beta-Ga$_2$O$_3$ (space group C2/m, monoclinic), substitutional bismuth impurity at the gallium site, oct. Ga site, uncharged, defect conc. 1E20/cm³, direction-averaged
functional: HSE06 (partly with r²SCAN force constants) + T-matrix and Boltzmann transport
remark: the same calculation in r2SCAN missed its lab check
lattice thermal conductivity κ$_L$ at 300 K for a boundary mean free path of 20 nm: 4.69 W/(m K)
lattice thermal conductivity κ$_L$ at 300 K for a boundary mean free path of 100 nm: 6.61 W/(m K)
lattice thermal conductivity κ$_L$ at 300 K for a boundary mean free path of 1000 nm: 8.99 W/(m K)

4H-SiC (space group P6$_3$mc, hexagonal), substitutional manganese impurity at the carbon site, 4H, C(k) site, q = +1, 2 unpaired electrons, off-center Mn resembling an interstitial-vacancy pair, phonon-carrier scattering neglected, defect concentration 1×10²⁰ cm⁻³
functional: PBEsol (partly with r²SCAN force constants) + T-matrix and Boltzmann transport
remark: the same calculation in r2SCAN missed its lab check on dopants that give free carriers; the defect's scattering is probably a little low; leaves out scattering by the defect's spin or reorientation; from a small supercell, whose images affect the defect strongly
κ$_L$ (⊥ c, 300 K): 146 W/(m K)
lattice thermal conductivity along the c axis at 300 K: 134 W/(m K)